cubic Y2O3 [Ia-3, cubic], Fe_Y, charge -2, spin 3/2, on the Y site with 6 O at a mean 2.28 Å, about C1 symmetry, nucleus: Y with 6 O at 2.25 to 2.36 Å, 3.2 Å from the atom with the most spin, mean of 2 alike by PBEsol on HSE06 geometries (remark: hardly checked against measurements for such a metal; the isotropic part lacks core polarization) -> ⁸⁹Y isotropic hyperfine coupling constant 3.79 MHz, A_dip(⁸⁹Y) (A∥ = A_iso + 2A_dip) 0.34 MHz